rev-vdW-DF2//r²SCAN+rVV10 run on surface-fluorinated α-Al2O3(0001), 15.3 F nm⁻², ligand transfer F* + SiBr4 → Br* + SiFBr3, which hands Br to a top Al atom (originally bonded to 3 O and 3 F), cell area 1.37 nm² (remark: not checked against measurements; a surface atom is also pulled from its site) finished: reaction energy before product desorption, relative to the separated reactants = 1.72 eV
G0W0@ωB97X-D3(BJ)//ωB97X-D3(BJ) run on gaseous SiCl2(NMe2)2, name: dichlorobis(dimethylamino)silane finished: binding energy of occupied level 13, counted from the highest, with levels of like energy grouped = 16.5 eV, binding energy of occupied level 14, counted from the highest, with levels of like energy grouped = 17.6 eV
r²SCAN+rVV10 on r²SCAN geometries run on Cu (space group Fm-3m), cleavage along a (111) plane doped with In at Cu sites, indium sheet concentration 9.04/nm², equivalent to 1 in every 2 primitive planar cells, neutral supercell, split at an interlayer distance of 2.06 Å (remark: the same calculation in r2SCAN missed its lab check) finished: change in relaxed ideal work of fracture per In atom (energy at the new surface minus that in the bulk, negative if embrittling) = -1.24 eV, relative change in relaxed work of separation with respect to the pure crystal = -48.1 %
RPBE run on InAs (space group F-43m), under uniaxial compression along [100], all other stress components relaxed finished: compressive Cauchy stress at a compressive strain of 0.8% = 0.35 GPa, compressive Cauchy stress at a compressive strain of 2% = 0.86 GPa, compressive Cauchy stress at a compressive strain of 4% = 1.62 GPa, compressive Cauchy stress at a compressive strain of 6% = 2.32 GPa, compressive Cauchy stress at a compressive strain of 8% = 2.94 GPa, compressive Cauchy stress at a compressive strain of 10% = 3.47 GPa